DFT results

* low-density a-InGaZnO<sub>4</sub> (ρ = 4.75 g/cm³), Zn atom (bonded to 3 O; 2.52 Å from the defect) at interstitial H (charge -1; as a hydroxyl; nearest metals Zn at 2.5 Å, Zn at 2.5 Å, Zn at 3.2 Å, Ga at 3.6 Å and In at 3.6 Å): HSE06 on r2SCAN geometries (remark: such values missed their lab check; a learned potential made the glass; metals trap two of the electrons, and in HSE06 such forms are almost never as stable as charge +1) quadrupole coupling C_Q of ⁶⁷Zn 25.8 MHz